Computed values

Q: What does GGA-PBEsol give for a sheet of PdTa2S5Se (+3% uniaxial strain along a shortest lattice vector)?
A: The transverse strain in the plane is -0.414 %.

Q: What does GGA-PBEsol give for AsSbSeTe2 (Cm)?
A: The mean distance from the As site to its 6 nearest neighbours is 2.867 Å.

Q: What does Stillinger-Weber (force field) give for 4H-ZnS (P6_3mc) (biaxially strained by -1.5% in the (0001) plane)?
A: The energy relative to the unstrained cell is 3.443 meV/atom and the mean in-plane stress, positive in tension is -2.063 GPa.

Q: What does PET-OMat-S (machine-learned potential) give for Eu2STe (R-3m)?
A: The volume is 29.9 Å³/atom.

Q: What does GGA-PBEsol give for ZrVH3 (Cmcm)?
A: The energy of formation is -0.33 eV/atom.

Task: estimate the GFN1-xTB (tight binding) result for AlGaIn2P4 (P-4m2).
Answer: bulk modulus 72 GPa

Q: What does PET-OMAD-S (machine-learned potential) give for GaCd3N (Pm-3m) (at the lattice parameters of Zn3GaN)?
A: The lowest optical phonon at the zone centre (negative if imaginary) is -36.16 cm⁻¹.

Task: estimate the optB88-vdW result for Co3MnLi4O8 (R-3m) (remark: doubtful: the average over energy may be far from the value at the Fermi level itself, and can even change the other way).
Answer: spin polarisation near the Fermi level -76.83 %